Computed values

1. PdAu₄In, (100) surface slab, about 9 Å thick, orientation given in the ordered crystal's axes, with nickel in place of the outermost gold: MGGAC (remark: doubtful) density of states within about 0.2 eV of the Fermi level 0.647 states/eV per atom